{"formula": "Pt4Mo", "sg": "I4/mmm", "case": "substitutional Ag impurity at the Pt site (next to 12 Pt), 5% Ag", "xc": "r²SCAN", "density of electronic states g(E) within roughly 0.4 eV on either side of the Fermi level [states/eV per atom]": 0.879}
{"formula": "Y4SbBi3", "sg": "P2/c", "case": "neutral Sb vacancy defect, 32-atom cell", "xc": "LDA", "remark": "doubtful: the average over energy may be far from the value at the Fermi level itself, and can even change the other way", "density of electronic states g(E) within roughly 0.4 eV on either side of the Fermi level [states/eV per atom]": 0.273}
{"formula": "InTi4C2P", "sg": "P-6m2", "case": "substitutional Mg impurity at the Ti site (site 2 of 2), 1 in 16", "xc": "LDA", "density of electronic states g(E) within roughly 0.4 eV on either side of the Fermi level [states/eV per atom]": 0.519}
{"formula": "Ni3MnS4", "sg": "P-43m", "case": "substitutional N impurity at the S site, 1 in 16", "xc": "MACE-MPA-0 (machine-learned potential)", "substitution energy E_sub [eV]": 1.36}
{"formula": "ZnRhY", "case": "(10-10)-oriented film, about 12 Å thick (on the ordered crystal's own axes)", "xc": "PBEsol", "density of electronic states g(E) within roughly 0.2 eV on either side of the Fermi level [states/eV per atom]": 0.410}
{"formula": "ordered Cd0.5Hg0.5S(110) slab", "sg": "I-42d", "case": "6.2 Å film", "xc": "HSE06", "conduction band minimum below the vacuum level [eV]": 4.08}
{"formula": "MgCu4Zn3", "sg": "P4/mmm", "xc": "r²SCAN", "density of electronic states g(E) within roughly 0.4 eV on either side of the Fermi level [states/eV per atom]": 0.247}
{"formula": "LiCrBr4", "sg": "P2/m", "xc": "PBEsol+SOC", "computed bandgap [eV]": 0.80}
{"formula": "Co2Pd7Ni5", "sg": "P3m1", "case": "Mn substituting for Ni (site 4 of 5), 20% Mn", "xc": "HSE06", "density of electronic states g(E) within roughly 0.4 eV on either side of the Fermi level [states/eV per atom]": 0.501, "spin polarization P close to the Fermi level [%]": -42.57, "M_tot per cell [μB]": 13.46, "highest spin moment of any atom [μB]": 4.079}
{"formula": "ordered Mg0.6Zn0.2Hg0.2S0.2Te0.8", "sg": "Cm", "xc": "HSE06", "atomic volume [A^3/atom]": 30.9}
{"formula": "ZnCu2IrSc4(10-10) slab", "sg": "R-3m", "case": "6.6 Å film", "xc": "r²SCAN", "surface energy γ [J/m^2]": 1.64}
{"formula": "BiLa6Se5", "sg": "C2/m", "xc": "r²SCAN", "density of electronic states g(E) within roughly 0.4 eV on either side of the Fermi level [states/eV per atom]": 0.555}
{"formula": "Ba2TlPCl2", "sg": "P-6m2", "case": "(11-20) surface, 8.9 Å film", "xc": "r²SCAN", "computed minimum direct energy gap [eV]": 0.699}
{"formula": "Mg6Se2STe3", "sg": "P31m", "xc": "PBEsol", "static k value": 7.9}
{"formula": "Ni2Cr(001) slab", "sg": "I4/mmm", "case": "10.7 Å film", "xc": "r²SCAN+rVV10", "remark": "doubtful: it includes the strain energy of another functional's geometry", "surface energy γ [J/m^2]": 2.79}
{"formula": "ordered KHgAs0.5Sb0.5", "sg": "P3m1", "xc": "PBEsol", "a [Å]": 4.672, "c lattice constant [Å]": 10.04}